Calculations on C₁₅H₂₂AlNO (P1̄, No. 2) with r2SCAN+rVV10 yield a principal EFG component Vzz at the N site of -9.19 ×10²¹ V/m², an EFG asymmetry parameter η at the N site of 0.17, a size of the N NMR quadrupolar coupling CQ of 4.54 MHz, a highest N NQR frequency of 3.60 MHz, a principal EFG component Vzz at the Al site of 6.25 ×10²¹ V/m² and an EFG asymmetry parameter η at the Al site of 0.54.
With DFT-r2SCAN, we obtain for GeLaMg₂Sn (I4mm, No. 107) a nearest-neighbour bond length d(Sn–Ge) of 2.72 Å, a nearest-neighbour bond length d(Mg–Ge) of 2.74 Å and a nearest-neighbour bond length d(La–Ge) of 3.45 Å.
Calculations on Pa₂RbSe₆Tl₃ (C2/m, No. 12) with r2SCAN+rVV10 yield an avg. Bader charge (Rb) of 0.78 e, an avg. Bader charge (Tl) of 0.56 e, an avg. Bader charge (Pa) of 2.07 e and an avg. Bader charge (Se) of -1.10 e.
Calculations on NbV3Ga2C2 (P3m1) with DFT-r2SCAN yield a mean atoms-in-molecules (AIM) basin volume for Nb of 13.3 Å^3, a mean atoms-in-molecules (AIM) basin volume for V of 9.5 Å^3, a mean atoms-in-molecules (AIM) basin volume for Ga of 18.3 Å^3 and a mean atoms-in-molecules (AIM) basin volume for C of 10.7 Å^3.